Calculated properties

HSE06 hybrid DFT predicts that Heusler TiCu2Al ((001)-plane biaxial strain: +1.6%, cell clamped out of plane) has a near-Fermi-level density of states (DOS, window half-width ≈ 0.2 eV) of 0.340 states/eV per atom, an average Fermi velocity of 6.418 10⁵ m/s, a ΔE vs. the undeformed cell of 6.053 meV atom⁻¹ and a direction-averaged in-plane stress σ_ip (positive for tension) of 4.269 GPa. SCAN predicts that Ti3MoC2N2 (P4mm) has a near-Fermi-level density of states (DOS, window half-width ≈ 0.2 eV) of 0.415 states/eV per atom.